At the DFT (PBEsol) level, Zr3ZnC in Pm-3m shows a theoretical band gap of 0.00 eV.
At the HISS level, YNiCuZn in R3m shows a D(E) averaged from about 0.2 eV below to about 0.2 eV above E_F of 0.427 states/eV per atom and an average v_F of 7.105 10⁵ m/s.
At the rVV10 level, Sc2SnSi3O11 in P1 (fixed Al2SnSi3O11 cell) shows a lowest optical-branch frequency at the BZ center (negative for an imaginary mode) of 69.38 cm⁻¹.
At the PET-MAD-S 1.6 (machine-learned potential) level, Ge3Si2C in I-4m2 shows a lowest optical-branch frequency at the BZ center (negative for an imaginary mode) of 100.1 cm⁻¹.
According to PET-OMAD-S (machine-learned potential), IrAl5 in Pmmm (+0.8% (010) biaxial strain) (remark: without LO-TO splitting) has a top zone-centre optical mode of 394 cm⁻¹.
According to DFT (PBEsol), InBPAs in Pmm2 (remark: without LO-TO splitting) has a top zone-centre optical mode of 602 cm⁻¹.
According to HSE06 hybrid DFT, Ta2Sn in P63/mmc has a theoretical band gap of 0.00 eV.
According to r2SCAN meta-GGA, V2SiO5 in I41/amd (-4.5% uniaxial strain parallel to [001]) has a cell parameter a of 5.425 Å, a unit cell dimension c of 11.86 Å, a density ρ of 3.996 g/cm^3, a mean nearest-neighbor separation of 1.764 Å, a d_min(O–first shell) of 1.621 Å and a longest O bond length in the first coordination shell of 2.009 Å.
According to WC, GeSi6C in P3m1 has a D(E) averaged from about 0.2 eV below to about 0.2 eV above E_F of 0.102 states/eV per atom.
According to r2SCAN+rVV10, Zr4PtCu in P4/mmm has a D(E) averaged from about 0.4 eV below to about 0.4 eV above E_F of 0.645 states/eV per atom.
According to DFT (PBEsol), Au2Ag8InSb in C2/m (at 5 GPa) has a lowest optical-branch frequency at the BZ center (negative for an imaginary mode) of 57.64 cm⁻¹.
According to r2SCAN meta-GGA, Li2BaGeSe2S2 in Fmm2 has a hole effective mass (harmonic mean over directions) of 0.901 m0.
At the DFT (PBEsol) level, BaMgCu in P4/nmm (fixed BaMgAu cell) (remark: without LO-TO splitting) shows a top zone-centre optical mode of 236 cm⁻¹.
At the HSE06 hybrid DFT level, AlZr3 in Pmm2 (remark: doubtful: it includes the strain energy of another functional's geometry) shows a heat of formation of -0.18 eV/atom.
At the optB88-vdW level, TaTi3Si4 in Pm shows a D(E) averaged from about 0.2 eV below to about 0.2 eV above E_F of 0.515 states/eV per atom.
According to SevenNet-0 (machine-learned potential), Ba2Co2Zn in R-3m (remark: doubtful: it relaxed to a cell whose proportions differ from the given one's by over 8%) has an average volume per atom of 34.0 Å^3/atom.